Rh3Pb2Se2 (space group R-3m) by DFT (r2SCAN) → interband ε_2 averaged over 800–2500 nm 32
TiCu5Zn2 (space group I4/mmm) by DFT (r2SCAN) → interband ε_2 averaged over 800–2500 nm 38
Mg6PdAu5 (space group Immm) by DFT (r2SCAN) → interband ε_2 averaged over 800–2500 nm 25
La2NiGa12 (space group P4/nbm) by DFT (r2SCAN) → interband ε_2 averaged over 800–2500 nm 46
Hf6MoSb2 (space group P-62m) by DFT (r2SCAN) → interband ε_2 averaged over 800–2500 nm 44
YMoGe (space group Pnma) by DFT (r2SCAN) → interband ε_2 averaged over 800–2500 nm 25
1T-TiTe2 by r²SCAN+rVV10 → interband ε_2 averaged over 800–2500 nm 22
Mg14CuGa (space group P-6m2) by DFT (r2SCAN) → interband ε_2 averaged over 800–2500 nm 84
MnPd6Cu (space group Fm-3m) by DFT (r2SCAN) → interband ε_2 averaged over 800–2500 nm 35
La2Pt3 (space group Immm) by DFT (r2SCAN) → interband ε_2 averaged over 800–2500 nm 21
Sc2Mg2Ir4B (space group I4/mmm) by DFT (r2SCAN) → interband ε_2 averaged over 800–2500 nm 28
LaGa2 (space group I41/amd) by DFT (r2SCAN) → interband ε_2 averaged over 800–2500 nm 15
ordered SnTa0.5Nb0.5Se2 (space group P-6m2) by DFT (r2SCAN) → interband ε_2 averaged over 800–2500 nm 13
ThNi2B2C (space group I4/mmm) by DFT (r2SCAN) → interband ε_2 averaged over 800–2500 nm 12
Sc2CrGa3 (space group P63/mmc) by DFT (r2SCAN) → interband ε_2 averaged over 800–2500 nm 35
RuRhPt2 (space group P4mm) by DFT (r2SCAN) → interband ε_2 averaged over 800–2500 nm 115
Ti3NbMn (space group C2/m) by DFT (r2SCAN) → interband ε_2 averaged over 800–2500 nm 52
NiRuZnGa (space group Pmmm) by DFT (r2SCAN) → interband ε_2 averaged over 800–2500 nm 23
MnAu4 (space group Immm) by DFT (r2SCAN) → interband ε_2 averaged over 800–2500 nm 20
ScPt5Zn4 (space group P4/mmm) by DFT (r2SCAN) → interband ε_2 averaged over 800–2500 nm 45
Eu2O2S (space group P-3m1) by DFT (r2SCAN) → interband ε_2 averaged over 800–2500 nm 5.2
La8As4PS3 (space group R-3m) by r²SCAN+rVV10 → interband ε_2 averaged over 800–2500 nm 0.59
LaYIn6 (space group P4/mmm) by DFT (r2SCAN) → interband ε_2 averaged over 800–2500 nm 37
Rh6PtGa (space group C2/m) by DFT (r2SCAN) → interband ε_2 averaged over 800–2500 nm 109